- reaction Mo(PhEt)2* + O* → Mo(PhEt)* + cyclo[C(CH2CH3)(O)CHCHCHCHCH]* on Mo(321) precovered with 7.8 O per nm², 1.67 nm² cell, PhEt: ethylbenzene: rev-vdW-DF2 (remark: this method missed its lab check on clean surfaces' barriers; a pose with a barely broken bond is lower; an adsorbate's ring lies on the surface, and has nearly left its metal; an adsorbed state may be short-lived; the layer rearranges into a higher form than its reference, and a lower one may exist; the barrier may be far too high, as the path may not begin at the reactant's lowest pose; the path may rise further; the barrier may be too low, as DFT didn't follow the whole path; a lower path may have been missed; only an estimate, as no saddle converged) activation barrier from the separately adsorbed reactants 4.35 eV
- surface step ZrF₄* + H* → ZrF₃* + HF* on the Al-terminated (110) surface of D0_23 ZrAl₃: RPBE//rev-vdW-DF2 (remark: a lower minimum lies just before the saddle) activation barrier from the separately adsorbed reactants 2.85 eV